First-principles data

Within HSE06, HfSnO4 in #51 is found to have a calculated least direct gap of 3.63 eV, a calculated band gap with spin-orbit coupling of 3.63 eV, a density of 8.12 g/cm³ and an energy above competing phases of 20 meV/atom.
beta-NaSn was studied in HSE06, where its calculated least direct gap equals 0.77 eV.
Within HSE06, Hf3Ni3Sb4 in #220 is found to have a calculated least direct gap of 0.99 eV, a density of 10.84 g/cm³ and an energy above competing phases of 6 meV/atom.
pyrochlore samarium dititanate was studied in r²SCAN (remark: 4f levels left out), where its calculated least direct gap equals 3.30 eV. Measurements on it find a band gap of 3.5 eV.